Within optB88-vdW on rev-vdW-DF2 geometries, an ordered monolayer of the thiol C8H18S (R-SH → RS* + ½ H2, R = octyl) on bare Rh(111) (4.02 molecules per nm², 1 per cell) (remark: this kind of calculation missed its lab check; such changes were mostly too negative; noisy by about 0.05 eV) is found to have a Φ<sub>coated</sub> − Φ<sub>uncoated</sub> of -1.57 eV.

the TiSi<sub>2</sub>(131) surface step C<sub>2</sub>H<sub>4</sub>(ad) → CH<sub>2</sub>CH(ad) + H(ad) (Strukturbericht C54, Si/Ti-terminated, cell edges a < b < c) was studied in optB88-vdW//rev-vdW-DF2 (remark: not checked against measurements), where its reaction energy for separately adsorbed reactants and products equals 0.01 eV.